Calculated properties

With r²SCAN, we obtain for CaMgAu in P4/nmm an unscreened Drude plasma frequency ħω_p of 5.42 eV, a lowest bare plasma energy over all polarisations of 4.10 eV, a lowest plasmon energy of 4.18 eV, an energy width of the transparent range above the plasmon of 0.00 eV, a plasmonic FOM (−Re ε/Im ε) at 633 nm of 0.81 and a solar absorptivity of the opaque material of 28 %.
With r²SCAN+rVV10, we obtain for TlPmSiS$_{4}$ in P2$_{1}$/m a mean Tl Bader volume of 30.2 Å³, a mean Pm Bader volume of 18.3 Å³, a mean Si Bader volume of 5.3 Å³ and a mean S Bader volume of 29.6 Å³.